Calculated properties

Crystal  Space group  System  Method  Result
CoH3TeO6  P63  compare: mixture  PBEsol against the same mixture  E(compound) − E(competing-phase mixture) in PBEsol 21 meV atom⁻¹
Ti2Hf3N4Cl2  P-3m1  -  GGA-PBE  enthalpy of formation -1.64 eV/atom